DFT results

| Crystal | System | Functional | Remark | Result |
|---|---|---|---|---|
| methylated a-SiO₂ slab modeling SiOCH, bearing 2.8 Si-CH₃ groups and 1.4 OH groups per nm² | reaction OctSH → C8H17S* + H* (by S-H scission, opening one of the surface's Si-O bonds; OctSH = 1-octanethiol), surface cell area 2.90 nm² | rev-vdW-DF2//r2SCAN+rVV10 | not checked against measurements; one patch of a glass that a learned potential made; the slab may have a lower form | ΔE, separated reactants → adsorbed products -0.38 eV |
| Ge(100)-(2×1), OH + H on every dimer, non-alternating (all OH on the same side of the dimer row) | reaction O-H* + SiMe3(NMe2) → O-SiMe3* + HNMe2 (first ligand exchange), 1.28 nm² supercell | HSE06-D3(BJ)//r2SCAN+rVV10 | not checked against measurements | energy of adsorption before reaction, with negative values for bound states -0.86 eV; net reaction energy including product desorption, from separated reactants to separated products -0.98 eV; product-complex energy relative to the separated reactants (products adsorbed, not yet desorbed) -1.34 eV; product desorption energy 0.35 eV |